Calculated properties

La3Zn2Ge2 (Immm) by r2SCAN meta-GGA → volume 25.5 Å³ per atom
Ba5La3Te8 (R-3m) by r2SCAN+rVV10 → elastic constant (C11) 70.3 GPa, elastic constant (C12) 21.0 GPa, elastic constant (C13) 33.3 GPa, elastic constant (C33) 59.9 GPa, elastic constant (C44) 36.4 GPa, elastic constant (C14) -16.8 GPa